First-principles data

When a two-dimensional crystal of TiSnS$_{4}$ [No. 10] (2-layer slab) is calculated with RPBE (remark: doubtful), the D(E) averaged from about 0.2 eV below to about 0.2 eV above E$_{F}$ is 0.118 states/eV per atom.

We ran PBE on the TaNb$_{3}$(110) surface [No. 225] (11.7 Å thick film) and found that its D(E) averaged from about 0.2 eV below to about 0.2 eV above E$_{F}$ is 1.449 states/eV per atom.

We ran LDA on a two-dimensional crystal of Fe$_{2}$SSe [No. 99] (1-layer slab) and found that its D(E) averaged from about 0.2 eV below to about 0.2 eV above E$_{F}$ is 0.623 states/eV per atom.

We ran WC on the tetragonal Pt$_{2}$Si(100) surface (9.8 Å thick film) and found that its D(E) averaged from about 0.2 eV below to about 0.2 eV above E$_{F}$ is 0.415 states/eV per atom.